Simulation summary

DFT-LDA predicts that Ag2 F12 Hf1 Mo1 [Cmmm, no. 65] (remark: doubtful: the gap is so narrow that the bands may be crossed or inverted) has a computed band gap of 0.1 eV.
HSE predicts that defect chalcopyrite CdGa2Te4 [I-4, no. 82] has a computed band gap of 1.8 eV.
r²SCAN predicts that As1 Ga2 In2 P3 [R3m, no. 160] has a computed band gap of 0.6 eV.
GGA-PBEsol predicts that sylvite (KCl) has a computed band gap of 5.1 eV. Experiment gives it a band gap of 8.4 eV (direct).